DFT results

4H-SiC, Cl–O defect pair (Cl_C–O_i), 4H polytype, charge -1, Cs symmetry, atom: the defect's O, with 3 Si as neighbours | r2SCAN meta-GGA (remark: further local modes may be missing) | highest single-atom vibrational wavenumber with all other atoms frozen 871 cm-1 | ν̃_E (intermediate-stiffness axis, all other atoms fixed) 547 cm-1 | ν̃_E (softest axis, all other atoms fixed) 392 cm-1
asymmetric tilt grain boundary in fcc Rh with tilt axis [111], θ = 8.9° and GB planes (0 1 -1)/(1 5 -6) | r2SCAN meta-GGA (remark: a lower structure may exist) | excess volume per unit area 0.20 Å | closest Rh-Rh approach 2.44 Å
reaction FeCl2(g) + e⁻ → FeCl⁺(g) + Cl⁻(g) + e⁻ | CCSD(T)//ωB97X-D3(BJ) (remark: not checked against measurements) | thermochemical threshold at 0 K 9.17 eV
adsorbate-free Ru (0001) facet, O atom (in C5H7CuO2; bonded to C and Cu) of the adsorbed product of the step Cu(acac)2 → Cu(acac)* + acac*, coverage 0.99 per nm² | RPBE ΔSCF on r²SCAN+rVV10 geometries (remark: its lab check passed, but had no case like this; the product may have lower forms) | oxygen 1s electron binding energy below the Fermi level after calibration against a single experimental peak 531.10 eV
perovskite SrTiO3 with 1 Mg_Ti and 2 Ta_Ti substitutions in 8 formula units, lowest arrangement found, stress-free, space group P1, pseudocubic axes a ≤ b ≤ c, single domain at 0 K and fixed strain | GGA-PBEsol (remark: the same calculation in r2SCAN+rVV10 missed its lab check; the cell is polar, so this may be a frozen ferroelectric's response; its symmetry isn't settled; omits the quantum motion that keeps real SrTiO3 non-polar) | directionally averaged static relative permittivity εr 197 | static k-value in the a direction 270 | total (electronic + ionic) dielectric constant along b 259 | c-axis static κ 60.4
Hf5GaSn3 (space group P6_3/mcm), r2SCAN structure | r²SCAN + spin-orbit coupling + Boltzmann transport with a constant mean free path (remark: the same calculation in r2SCAN missed its lab check; so anisotropic that a polycrystal's value can lie far from the mean) | ordinary low-field Hall coefficient RH for B ∥ a at 295 K (negative for electrons) 0.818 ×10⁻¹⁰ m³/C | ordinary part of the weak-field Hall coefficient at 295 K for H//c (RH < 0 if electron-like) -2.34 ×10⁻¹⁰ m³/C | orientation-averaged normal Hall coefficient at 295 K (low field, negative for n-type conduction) -0.235 ×10⁻¹⁰ m³/C
slab model of the orthorhombic Pca21 Hf0.5Zr0.5O2 (100) surface (free-standing, 2 cation layers), polar axis c, Hf and Zr in alternate planes, with 2 H2O taken up on each face per 26 Å² cell | LDA on r²SCAN+rVV10 geometries (remark: the same calculation in r2SCAN+rVV10 missed its lab check; rough, as the bare film leaves this phase) | reaction energy per H2O taken up by the bare film (negative if exothermic) -1.671 eV
non-crystalline In–Ga–Zn oxide with [In]:[Ga]:[Zn] = 1:1:2, O atom (bonded to 2 In and 1 Ga at 1.84 to 2.09 Å), defect-free, quenched sample 1 | r²SCAN with semicore states (remark: such values missed their lab check; a learned potential made the glass) | ¹⁷O QCC (C_Q) 4.93 MHz